the gas-phase reaction FeCpEt(CO)2 → FeCpEt(CO) + CO
functional: PBE0-D3(BJ)
Fe-C internuclear distance to the outgoing ligand in the undissociated reactant: 1.738 Å
total WMBO to the leaving ligand: 0.96
relaxed force constant of the breaking bond: 342 N/m
QTAIM charge of the leaving ligand in the reactant: -0.18 e
electronic bond dissociation energy without fragment relaxation: 209 kJ mol⁻¹